First-principles data

## amorphous Ga-Zn oxide (Ga:Zn = 1:2), O atom (bonded to 4 Zn; 3.38 Å from the defect) at interstitial H (charge -1; as a hydroxyl; nearest metals Zn at 2.4 Å, Zn at 2.6 Å, Zn at 2.6 Å, Zn at 2.6 Å and Zn at 2.7 Å)
HSE06 on r2SCAN geometries results
remark: such values missed their lab check; a learned potential made the glass; metals trap two of the electrons, and in HSE06 such forms are almost never as stable as charge +1; includes a lasting rearrangement of the glass
nuclear quadrupole coupling constant C_Q of ¹⁷O: 1.12 MHz